First-principles data

- Pd at the Σ13 (510)[001] symmetric tilt grain boundary in bcc Mo, substituting for Mo 3.0 Å from the boundary plane, one solute atom per 0.76 nm²: r2SCAN (remark: this method missed its lab check) E_seg vs. substitutional solute in bulk Mo (E_seg < 0: segregation favored) -0.33 eV